Computed values

According to the Bethe-Salpeter equation (on r2SCAN's bands), δ-aluminum oxide hydroxide (Pmn21, no. 31) (gap: G0W0) has a BSE binding energy of the lowest singlet exciton of 0.536 eV, an E(first bright exciton) − E(S_1) of 0.000 meV, a total oscillator strength density of the lowest-lying bright exciton of 1.78 per nm³ and a singlet–triplet exchange splitting of the lowest exciton of 85.2 meV.
According to the Bethe-Salpeter equation (on r2SCAN's bands), CuTaO2F2 (Cmcm) has a BSE binding energy of the lowest singlet exciton of 0.514 eV, an E(first bright exciton) − E(S_1) of 0.000 meV, a total oscillator strength density of the lowest-lying bright exciton of 0.92 per nm³, a polarization-maximized oscillator strength of the lowest bright excitonic transition of 2.8 per nm³ and a singlet–triplet exchange splitting of the lowest exciton of 30.8 meV.